Simulation summary

- α-lithium praseodymium double tungstate: r²SCAN mean Bader charge (Li) 0.91 e, mean Bader charge (Pr) 2.36 e, mean Bader charge (W) 3.08 e, mean Bader charge (O) -1.18 e
- CrTe2I (C2/m): r2SCAN+rVV10 mean Bader charge (Cr) 1.03 e, mean Bader charge (Te) -0.28 e, mean Bader charge (I) -0.47 e
- SnSi2Se6 (C2/c): r2SCAN+rVV10 mean Bader charge (Sn) 1.26 e, mean Bader charge (Si) 2.20 e, mean Bader charge (Se) -0.94 e
- C6H8IN3O2 (P-1): r2SCAN+rVV10 mean Bader charge (C) 0.42 e, mean Bader charge (H) 0.09 e, mean Bader charge (O) -0.52 e, mean Bader charge (N) -0.76 e, mean Bader charge (I) 0.05 e
- C24H16FeN10Se2 (P-1): r2SCAN+rVV10 mean Bader charge (Fe) 1.36 e, mean Bader charge (C) 0.24 e, mean Bader charge (N) -0.87 e, mean Bader charge (H) 0.10 e, mean Bader charge (Se) -0.04 e
- Mg3Rh2Ga4 (C2/m): r²SCAN mean Bader charge (Mg) 1.57 e, mean Bader charge (Rh) -1.70 e, mean Bader charge (Ga) -0.33 e
- Fr2KSbBr6 (Fm-3m): r2SCAN+rVV10 mean Bader charge (Fr) 0.89 e, mean Bader charge (K) 0.81 e, mean Bader charge (Sb) 1.47 e, mean Bader charge (Br) -0.68 e
- Cs4LaAc3Te8 (R-3m): r2SCAN+rVV10 mean Bader charge (Cs) 0.76 e, mean Bader charge (La) 1.78 e, mean Bader charge (Ac) 1.92 e, mean Bader charge (Te) -1.33 e